Crystal, System, Method, Remark, Quadrupole coupling C_Q of ¹⁷O [MHz]
a-In-Zn-O (cation ratio In:Zn = 1:1), "O atom (bonded to 3 In and 1 Zn; 3.83 Å from the defect) (the lower in coupling of 2 such) at an O vacancy (charge +2; the missing O was bonded to 4 In; nearest metals In at 1.8 Å, In at 2.3 Å, In at 2.7 Å, In at 2.7 Å and In at 3.4 Å)", LAK on r2SCAN geometries, such values missed their lab check; a learned potential made the glass; the structure isn't a minimum in HSE06; includes a lasting rearrangement of the glass, -2.02